{"compound": "(111)-oriented Cu3Au-type Pd3Sn surface", "system": "11.7 Å thin film", "method": "GGA-PBE", "mean nearest-neighbour distance [Å]": 2.826, "film thickness measured between the outermost atomic centers [Å]": 9.323, "minimum distance between any two atoms [Å]": 2.809}
{"compound": "In2Al3P5", "space_group": "Imm2", "system": "(100) surface, 8.0 Å film", "method": "GGA-PBEsol", "mean nearest-neighbour distance [Å]": 2.379, "film thickness measured between the outermost atomic centers [Å]": 6.612, "minimum distance between any two atoms [Å]": 2.324}
{"compound": "(11-20)-oriented SrAu2 surface", "space_group": "#191", "system": "7.2 Å thin film", "method": "GGA-PBE", "mean nearest-neighbour distance [Å]": 2.931, "film thickness measured between the outermost atomic centers [Å]": 4.761, "minimum distance between any two atoms [Å]": 2.758}
{"compound": "(001)-oriented AuAl surface", "space_group": "#62", "system": "9.4 Å thin film", "method": "GGA-PBEsol", "mean nearest-neighbour distance [Å]": 2.568, "film thickness measured between the outermost atomic centers [Å]": 7.825, "minimum distance between any two atoms [Å]": 2.544}
{"compound": "(001)-oriented FeB-type TiSi surface", "space_group": "#62", "system": "5.0 Å thin film", "method": "GGA-PBE", "mean nearest-neighbour distance [Å]": 2.472, "film thickness measured between the outermost atomic centers [Å]": 4.353, "minimum distance between any two atoms [Å]": 2.386}
{"compound": "InAlO3", "space_group": "C2/m", "system": "(100) surface, 6.3 Å film", "method": "GGA-PBEsol", "mean nearest-neighbour distance [Å]": 1.855, "film thickness measured between the outermost atomic centers [Å]": 4.166, "minimum distance between any two atoms [Å]": 1.779}
{"compound": "(110)-oriented ordered Mg0.5CdZn0.5SO surface", "space_group": "#38", "system": "3.5 Å thin film", "method": "GGA-PBE", "mean nearest-neighbour distance [Å]": 2.033, "film thickness measured between the outermost atomic centers [Å]": 3.739, "minimum distance between any two atoms [Å]": 1.908}
{"compound": "(110)-oriented TiSnS4 surface", "space_group": "#74", "system": "5.1 Å thin film", "method": "GGA-PBE", "mean nearest-neighbour distance [Å]": 2.366, "film thickness measured between the outermost atomic centers [Å]": 3.385, "minimum distance between any two atoms [Å]": 2.269}
{"compound": "(11-20)-oriented NiHg2CdPb2 surface", "space_group": "#166", "system": "7.0 Å thin film", "method": "GGA-PBEsol", "mean nearest-neighbour distance [Å]": 2.677, "film thickness measured between the outermost atomic centers [Å]": 5.387, "minimum distance between any two atoms [Å]": 2.577}
{"compound": "(11-20)-oriented CdSiCTe surface", "space_group": "#160", "system": "5.8 Å thin film", "method": "r²SCAN", "mean nearest-neighbour distance [Å]": 2.058, "film thickness measured between the outermost atomic centers [Å]": 4.252, "minimum distance between any two atoms [Å]": 1.717}
{"compound": "CoTi", "system": "(110) slab, approx. thickness 12 Å, Ga instead of the outermost Ti", "method": "GGA-PBEsol", "mean nearest-neighbour distance [Å]": 2.426, "distance between the outermost atomic planes [Å]": 10.31, "minimum distance d_min from a substitution site to any atom in the rest of the slab [Å]": 2.549}
{"compound": "kotulskite (PdTe)", "system": "(11-20) face, 10.5 Å thin film", "method": "GGA-PBE", "mean nearest-neighbour distance [Å]": 2.722, "film thickness measured between the outermost atomic centers [Å]": 8.374, "minimum distance between any two atoms [Å]": 2.683}
{"compound": "(001)-oriented HfMoSi surface", "space_group": "#62", "system": "12.2 Å thin film", "method": "GGA-PBEsol", "mean nearest-neighbour distance [Å]": 2.564, "film thickness measured between the outermost atomic centers [Å]": 10.55, "minimum distance between any two atoms [Å]": 2.474}
{"compound": "(010)-oriented SiC surface", "space_group": "#8", "system": "4.2 Å thin film", "method": "GGA-PBE", "mean nearest-neighbour distance [Å]": 1.682, "film thickness measured between the outermost atomic centers [Å]": 2.962, "minimum distance between any two atoms [Å]": 1.412}
{"compound": "Hf3C2N", "space_group": "I4/mmm", "system": "(001) surface, 6.9 Å film", "method": "GGA-PBEsol", "mean nearest-neighbour distance [Å]": 2.227, "film thickness measured between the outermost atomic centers [Å]": 4.566, "minimum distance between any two atoms [Å]": 2.171}
{"compound": "(100)-oriented Na5SrCaP3 surface", "space_group": "#119", "system": "7.4 Å thin film", "method": "GGA-PBE", "remark": "doubtful: the cell's symmetry or starting geometry may have kept it from a lower structure", "mean nearest-neighbour distance [Å]": 2.913, "film thickness measured between the outermost atomic centers [Å]": 6.184, "minimum distance between any two atoms [Å]": 2.801}
{"compound": "(100)-oriented RuCoSi2 surface", "space_group": "#4", "system": "9.2 Å thin film", "method": "GGA-PBE", "mean nearest-neighbour distance [Å]": 2.317, "film thickness measured between the outermost atomic centers [Å]": 8.009, "minimum distance between any two atoms [Å]": 2.300}
{"compound": "(001)-oriented Sc2AlN3 surface", "space_group": "#139", "system": "13.1 Å thin film", "method": "GGA-PBE", "mean nearest-neighbour distance [Å]": 2.074, "film thickness measured between the outermost atomic centers [Å]": 10.68, "minimum distance between any two atoms [Å]": 2.039}
{"compound": "rock-salt ScN", "space_group": "Fm-3m", "system": "(110) surface, 15.8 Å film", "method": "GGA-PBEsol", "mean nearest-neighbour distance [Å]": 2.154, "film thickness measured between the outermost atomic centers [Å]": 14.02, "minimum distance between any two atoms [Å]": 2.093}
{"compound": "CoAuSe4", "space_group": "P21/c", "system": "(010) surface, 12.0 Å film", "method": "GGA-PBE", "mean nearest-neighbour distance [Å]": 2.441, "film thickness measured between the outermost atomic centers [Å]": 10.70, "minimum distance between any two atoms [Å]": 2.327}
{"compound": "(110)-oriented fluorite-type CoSi2 surface", "space_group": "#225", "system": "15.0 Å thin film", "method": "GGA-PBEsol", "mean nearest-neighbour distance [Å]": 2.296, "film thickness measured between the outermost atomic centers [Å]": 13.23, "minimum distance between any two atoms [Å]": 2.275}
{"compound": "(111)-oriented Ag3Pt surface", "space_group": "#221", "system": "4.6 Å thin film", "method": "GGA-PBEsol", "mean nearest-neighbour distance [Å]": 2.752, "film thickness measured between the outermost atomic centers [Å]": 2.423, "minimum distance between any two atoms [Å]": 2.752}
{"compound": "(100)-oriented ordered PbTe0.25S0.25Se0.5 surface", "space_group": "#139", "system": "9.2 Å thin film", "method": "GGA-PBEsol", "mean nearest-neighbour distance [Å]": 2.946, "film thickness measured between the outermost atomic centers [Å]": 6.411, "minimum distance between any two atoms [Å]": 2.814}
{"compound": "half-Heusler TaFeSb", "space_group": "F-43m", "system": "(110) surface, 10.5 Å film", "method": "r²SCAN", "remark": "doubtful", "mean nearest-neighbour distance [Å]": 2.482, "film thickness measured between the outermost atomic centers [Å]": 8.726, "minimum distance between any two atoms [Å]": 2.404}
{"compound": "(11-20)-oriented Ag3Al4 surface", "space_group": "#160", "system": "4.4 Å thin film", "method": "GGA-PBEsol", "mean nearest-neighbour distance [Å]": 2.594, "film thickness measured between the outermost atomic centers [Å]": 2.947, "minimum distance between any two atoms [Å]": 2.563}
{"compound": "Pb5S4Se", "space_group": "C2/m", "system": "(010) surface, 8.6 Å film", "method": "GGA-PBE", "mean nearest-neighbour distance [Å]": 2.763, "film thickness measured between the outermost atomic centers [Å]": 6.572, "minimum distance between any two atoms [Å]": 2.742}
{"compound": "(100)-oriented theta-Al2O3 surface", "system": "11.6 Å thin film", "method": "GGA-PBE", "mean nearest-neighbour distance [Å]": 1.807, "film thickness measured between the outermost atomic centers [Å]": 9.747, "minimum distance between any two atoms [Å]": 1.770}
{"compound": "(001)-oriented ordered Ge0.5Si0.5O2 surface", "space_group": "#4", "system": "14.1 Å thin film", "method": "GGA-PBEsol", "mean nearest-neighbour distance [Å]": 1.660, "film thickness measured between the outermost atomic centers [Å]": 13.60, "minimum distance between any two atoms [Å]": 1.630}
{"compound": "white tin (Sn)", "system": "(001) face, 4.0 Å thin film", "method": "GGA-PBE", "mean nearest-neighbour distance [Å]": 2.986, "film thickness measured between the outermost atomic centers [Å]": 3.023, "minimum distance between any two atoms [Å]": 2.962}
{"compound": "Bi2InSbTe6", "space_group": "#6", "system": "2D sheet, thickness of 2 layers", "method": "PBE+D3(BJ)", "mean nearest-neighbour distance [Å]": 3.008, "distance between the outermost atomic planes [Å]": 17.43, "mean interlayer d-spacing [Å]": 10.01}
{"compound": "TaW", "space_group": "Imma", "system": "(010) surface, 9.1 Å film", "method": "GGA-PBE", "mean nearest-neighbour distance [Å]": 2.731, "film thickness measured between the outermost atomic centers [Å]": 6.803, "minimum distance between any two atoms [Å]": 2.704}
{"compound": "(010)-oriented Na2MnCl4 surface", "space_group": "#55", "system": "6.0 Å thin film", "method": "GGA-PBE", "mean nearest-neighbour distance [Å]": 2.559, "film thickness measured between the outermost atomic centers [Å]": 4.406, "minimum distance between any two atoms [Å]": 2.458}